First-principles data

| crystal | symmetry | theory | remark | result |
|---|---|---|---|---|
| Sc4Rh2PdAg | R-3m | r2SCAN | - | nearest neighbours (Sc–Pd) 2.80 Å; nearest neighbours (Sc–Rh) 2.80 Å; nearest neighbours (Sc–Ag) 2.86 Å |
| RaYbF5 | C2/c | r2SCAN | - | electrons per atom (filled shells, Yb 5d) 0.9; band centre from the valence band top (filled shells, Yb 5d) -3.48 eV; electrons per atom (filled shells, Yb 4f) 13; band centre from the valence band top (filled shells, Yb 4f) -1.06 eV; electrons per atom (filled shells, F 2p) 5.7; band centre from the valence band top (filled shells, F 2p) -2.63 eV |
| NbWPd6 | #25 | r2SCAN | - | colour CIELAB (L*) 81; colour CIELAB (a*) 0.00; colour CIELAB (b*) -1; colour CIELAB (C*) 1 |
| Ti6IrTe2 | #189 | r2SCAN | - | states at the Fermi level 0.76 per eV per atom |
| Cs2LaGaCl6 | #225 | HSE06 | - | theoretical least direct gap 4.16 eV; theoretical band gap with spin-orbit coupling 4.10 eV |
| BaOs2P2 | #139 | HSE06 | - | theoretical band gap 0.0 eV |
| BeTe (beryllium telluride) | #136 | r2SCAN shifted to the HSE06 gap | - | onset of direct absorption at 1 per μm 3.68 eV; theoretical onset above band gap 1.01 eV; onset of direct absorption at 10 per μm 4.36 eV; direct absorption at 589 nm 0.00 per μm; efficiency of an ideal solar cell 0.5 μm thick by direct absorption 0.8 % |
| ScCoRuAl | #216 | r2SCAN | - | largest spin moment within a sphere 0.94 μB |
| HoRhIn5 | #123 | r2SCAN | - | bulk modulus 81 GPa |
| TiNbZn6 | #123 | r2SCAN | - | mean Bader basin volume (Ti) 11.2 Å³; mean Bader basin volume (Nb) 15.6 Å³; mean Bader basin volume (Zn) 15.2 Å³ |
| Sc6GaAl2 | P42/mnm | r2SCAN | - | volume 21 Å³ per atom |
| Ni12IrGe3 | P4/mmm | r2SCAN | metallic, and in good metals electrons carry most of the heat | bulk over shear modulus 2.39; longitudinal sound speed 5.72 km/s; transverse sound speed 2.96 km/s; mean sound speed 3.32 km/s; Debye temperature 441 K; minimum lattice thermal conductivity 1.3 W/(m K) |